Calculated properties

- Be1 Br3 Rb1 [No. 36]: r²SCAN-L hole conductivity effective mass (directional harmonic mean) 1.622 mₑ
- Ag1 Ba1 Ge2 Zn1 [No. 119]: PET-OMAD-S (machine-learned potential) K0 61 GPa
- BaLaZn2Sn2 [P-3m1]: DFT-r2SCAN heat of formation -0.69 eV/atom
- Cu3 Ir1 Mg2 [No. 166]: DFT-r2SCAN phonon contribution to the basal-plane electrical resistivity at 300 K 12.67 μΩ-cm, phonon-induced electrical resistivity in the c direction at 300 K 17.22 μΩ-cm, electron-phonon coupling parameter 0.269, mean free path of electrons at 300 K 9.470 nm
- Ag4 Nb1 [No. 87]: MACE-MPA-0 (machine-learned potential) cell volume per atom 18.0 A^3/atom
- C7 Ge4 Si1 [No. 156]: PET-OMat-S (machine-learned potential) (remark: doubtful: the cell is unstable against strain in DFT) K0 120 GPa
- Mg1 S2 Te1 Zn2 [No. 44]: PET-OMAD-S (machine-learned potential) cell volume per atom 23.2 A^3/atom
- Mo3 Ta1 V4 [No. 123]: PBEsol+SOC density of states N(E) averaged over approximately EF ± 0.2 eV 1.074 states/eV per atom
- Cd4HgSe5 [I-4m2]: PET-OMat-S (machine-learned potential) cell volume per atom 30.1 A^3/atom
- In5N3As2 [R3m]: rev-vdW-DF2 theoretical E_gap 0.00 eV
- Mg2CdZnSe2S2 [C2]: DFT-PBEsol average electronic part of the relative permittivity 5.535, long-wavelength index of refraction (isotropic average) 2.353
- AlAsO4 [Cmmm]: mBJ electron effective mass m* 0.38 mₑ
- C2 N2 Ta1 Zr3 [No. 187]: PBEsol+SOC theoretical E_gap 0.00 eV
- Mg1 Pd3 Sc2 [No. 123], at 10 GPa: DFT-HSE06 lowest q = 0 optical phonon frequency ν_opt (minus sign if imaginary) 94.31 cm⁻¹
- Be2 Li1 Na1 Sb2 [No. 164]: DFT-HSE06 theoretical E_gap 1.37 eV
- Co1 Rh2 Ta1 [No. 123]: HISS density of states N(E) averaged over approximately EF ± 0.2 eV 0.303 states/eV per atom, Fermi velocity averaged over the Fermi surface 6.115 10⁵ m/s
- Ag1 Mg1 Zr1 [No. 129]: PET-OMat-S (machine-learned potential) lowest q = 0 optical phonon frequency ν_opt (minus sign if imaginary) 71.89 cm⁻¹
- Ni2 O4 Pd1 [No. 65]: DFT-HSE06 theoretical E_gap 3.32 eV
- Al1 As2 Ga2 In1 N2 [No. 6]: PET-OMat-S (machine-learned potential) lowest q = 0 optical phonon frequency ν_opt (minus sign if imaginary) 38.06 cm⁻¹
- Ba3 Se2 Sr3 Te4 [No. 5]: DFT-r2SCAN (remark: doubtful) electron effective mass m* 0.39 mₑ
- Ni2 Si1 Sr1 [No. 166]: DFT-PBEsol elastic-constant Debye temperature TD 336.4 K
- Ga4Te3Se3 [P1], at 4 GPa: DFT-r2SCAN lowest q = 0 optical phonon frequency ν_opt (minus sign if imaginary) 45.76 cm⁻¹, average electronic part of the relative permittivity 8.693, long-wavelength index of refraction (isotropic average) 2.948
- Ga1 Mg3 N1 [No. 221]: DFT (LDA) ν_VRH 0.207, polycrystalline P-wave velocity 6.778 km/s, transverse sound velocity vt of the polycrystalline aggregate 4.120 km/s, elastic-constant Debye temperature TD 546.5 K
- Co2 Ni2 Sn1 Y1 [No. 65]: DFT (LDA) cell volume per atom 14.2 A^3/atom